First-principles data

At the DFT-r2SCAN level, rhombohedral RbCrS₂ (space group R3̄m) shows an electron effective mass of 0.63 electron masses. At the r²SCAN+U level, rhombohedral CoGeO₃ (space group R3̄) shows an electron effective mass of 0.40 electron masses.